First-principles data

Compound & System & Functional & Remark & Mean ICOHP of the intact back bonds to Mo before the modification (surface Mo bonded to 1 S of the added atoms) [eV] & Mean ICOHP of the intact back bonds to Mo after the modification (surface Mo bonded to 1 S of the added atoms) [eV] \\
\hline
initially unpassivated molybdenum (100) surface with sulfur adsorbed to an areal density of 2.5 atoms/nm² & 0.79 nm² cell & r2SCAN+rVV10 & from a provisional projection; r2SCAN+rVV10's magnetism here may be an artefact & -2.16 & -1.84 \\